DFT results

[r2SCAN+rVV10] tetragonal K₂Li₄S₃ (No. 139): net magnetic moment = 0.00 μB/atom
[r2SCAN+D4] tetragonal As₂O₃ (No. 137): net magnetic moment = 0.00 μB/atom
[r²SCAN] orthorhombic AlO₄P (No. 21): net magnetic moment = 0.00 μB/atom
[r²SCAN] cubic SnZr₃ (No. 221): net magnetic moment = 0.00 μB/atom
[r²SCAN] Cu2Fe4S7 (C2): net magnetic moment = 0.00 μB/atom
[r²SCAN] GdV2Ru4Si2 (P4/nmm): net magnetic moment = 0.00 μB/atom
[r²SCAN] ThIrSi (I41md): net magnetic moment = 0.00 μB/atom
[GGA-PBE] tetragonal Ir₃Mg₂PtTa₂ (No. 132): net magnetic moment = 0.00 μB/atom
[r2SCAN+rVV10] K5HCl4 (I4/m): net magnetic moment = 0.00 μB/atom
[r²SCAN] orthorhombic FeGd₃O₆ (No. 36): net magnetic moment = 1.60 μB/atom
[r2SCAN+D4] trigonal Bi₂O₂S (No. 164): net magnetic moment = 0.00 μB/atom
[HSE06] monoclinic O₆SiTi₂ (No. 5): net magnetic moment = 0.00 μB/atom